amorphous In-Zn oxide (In:Zn = 1:1), Zn atom (neighbours O at 1.97, 1.98, 2.02 and 2.10 Å; nearest metal Zn at 2.95 Å; 2.08 Å from the defect) at an O vacancy (charge +2; the missing O was bonded to 2 In and 2 Zn; nearest metals Zn at 2.1 Å, In at 2.3 Å, Zn at 2.5 Å, In at 3.0 Å and In at 3.6 Å) by DFT (r2SCAN) (remark: such values missed their lab check; a learned potential made the glass; includes a lasting rearrangement of the glass) -> ⁶⁷Zn quadrupolar coupling constant C_Q 26.1 MHz, EFG asymmetry parameter η 0.32
unbroken, regular Hf-O bond in the vicinity of the a-HfO2-on-a-SiO2 interface (model no. 2), 0.9 Å into the amorphous HfO2 from interface 1, total charge 0, reaction: among the atoms of Hf-O + H2, a step that breaks Hf-O and H-H and forms Hf-O, Hf-H, Hf-O and O-H by r²SCAN+rVV10 (remark: one path at one site in one model; a more direct path may be much lower; may include a change elsewhere in the stack; not checked against measurements) -> apparent activation energy relative to the separated neutral site and gas-phase H2 1.74 eV
zinc-blende GaAs (F-43m), O on As's site next to Si on As's site, charge -1, spin 1/2, about C1 symmetry, nucleus: Ga with 4 As at 2.45 to 2.46 Å, 4.05 Å from the atom with the most spin, the higher in isotropic coupling's size of 2 such by hybrid DFT (HSE06) (remark: this charge is never the stable one) -> integrated spin magnetization in the atom's Voronoi volume 0.027 electrons, s-orbital spin population in the atom's PAW sphere 0.009 electrons, integrated p spin density inside the atomic PAW sphere 0.011 electrons, d-orbital spin population in the atom's PAW sphere 0.003 electrons
adsorbate-free Ir(111), band of the Ir-C stretch of CH2 bonded to C and Ir (2 modes per cell) at the reacting site after the step ZnEt* → Zn* + Et* (earlier: ZnEt2 dissociates at its bond to Et), 1.0 nm² surface cell by DFT (PBEsol) (remark: the product may have lower forms) -> ⟨d⟩ of the stretching bonds 2.118 Å